amorphous SiO2 with 4.1 OH per 100 Å² of surface, reaction O-H* + MoCl5 → O-MoCl4* + HCl at a full inhibitor layer of methanesulfonic acid (bound by MeSO3H + OH* → CH3SO3* + H2O; 3.4 per nm²), 1.45 nm² supercell, gas pressure 10 Pa
functional: transition-state theory on optB88-vdW//r2SCAN+rVV10
remark: not checked against measurements; a higher saddle may lie on the way; one patch of a glass that a learned potential made; the slab has a lower form; with estimated vibrations
log10(k/s⁻¹) from the adsorbed state at 400 °C: -5.9

amorphous Si3N4 surface with 4.3 NH2 nm⁻² and 4.3 NH nm⁻², reaction [C2H2N3]* + Ru(EtCp)2 → EtCp* + [C2H2N3]Ru(EtCp) (Ru(EtCp)2 = bis(ethylcyclopentadienyl)ruthenium) at a full inhibitor layer of 1,2,4-triazole (bound by triazole + NH2* → C2H2N3* + NH3; 3.4 per nm²), 1.16 nm² supercell, gas pressure 10 Pa
functional: transition-state theory on ωB97M-V//r2SCAN+rVV10
remark: not checked against measurements; from a constrained structure, not a true saddle; its edge-sharing tetrahedra may be unusually reactive; one patch of a glass that a learned potential made; the slab has a lower form; with estimated vibrations
log10(k/s⁻¹) from the adsorbed state at 250 °C: -36.3

bare Ru(0001), reaction Hf(MeCp)2Me(OMe) → Hf(MeCp)2(OMe)* + Me* (Hf(MeCp)2Me(OMe) = methoxo(methyl)bis(methylcyclopentadienyl)hafnium) at a full inhibitor layer of acetylacetone (enol) (bound by Hacac → C5H7O2* + ½ H2; 2.5 per nm²), 1.57 nm² cell, gas at 10 Pa
functional: transition-state theory on optB88-vdW//r2SCAN+rVV10
remark: not checked against measurements; from a constrained structure, not a true saddle; with estimated vibrations
log10(k/s⁻¹) from the adsorbed state at 250 °C: 0.5

amorphous Al2O3 with 7.2 OH per 100 Å² of surface, reaction [C5H5N]* + Mo(CO)6 → [C5H5N]Mo(CO)5* + CO at a full inhibitor layer of pyridine (bound by pyridine → pyridine*; 0.9 per nm²), 1.11 nm² supercell, gas pressure 10 Pa
functional: transition-state theory on ωB97M-V//r2SCAN+rVV10
remark: not checked against measurements; from a constrained structure, not a true saddle; one patch of a glass that a learned potential made; the slab has a lower form; with estimated vibrations
log10(k/s⁻¹) from the adsorbed state at 250 °C: -10.4

amorphous HfO2 with 6.7 OH per nm², reaction O-H* + MoO2Cl2 → O-MoO2Cl* + HCl at a full inhibitor layer of ethanol (bound by EtOH + OH* → C2H5O* + H2O; 5.9 per nm²), 1.19 nm² cell, gas at 10 Pa
functional: transition-state theory on rev-vdW-DF2//r2SCAN+rVV10
remark: not checked against measurements; a surface atom is drawn up, over an unknown barrier; from a constrained structure, not a true saddle; one patch of a glass that a learned potential made; the true top may be higher; with estimated vibrations
log10(k/s⁻¹) from the adsorbed state at 400 °C: 4.1

bare Mo(110), reaction Mo(MeCp)(CO)2(NO) → Mo(MeCp)(CO)2(NO)* (between the inhibitors; Mo(MeCp)(CO)2(NO) = dicarbonyl(methylcyclopentadienyl)(nitrosyl)molybdenum) at a full inhibitor layer of butanethiol (bound by BuSH → C4H9S* + ½ H2; 5.9 per nm²), less one molecule per cell,, 1.54 nm² cell, gas at 10 Pa
functional: transition-state theory on rev-vdW-DF2//r2SCAN+rVV10
remark: not checked against measurements; from a constrained structure, not a true saddle; the inhibitors move aside, over an unknown barrier; the top may be a constrained point on the way into the layer; with estimated vibrations
log10(k/s⁻¹) from the adsorbed state at 250 °C: 0.8

clean tungsten (110) surface, reaction MoCp2H2 → MoH(C5H5)2* + H* (MoCp2H2 = bis(cyclopentadienyl)dihydridomolybdenum) at a full inhibitor layer of aniline (bound by aniline → C6H6N* + ½ H2; 2.0 per nm²), 1.48 nm² supercell, gas pressure 10 Pa
functional: transition-state theory on rev-vdW-DF2//r2SCAN+rVV10
remark: not checked against measurements; a spectator ligand has slipped on or left its metal; from a constrained structure, not a true saddle; with estimated vibrations
log10(k/s⁻¹) from the adsorbed state at 250 °C: -0.1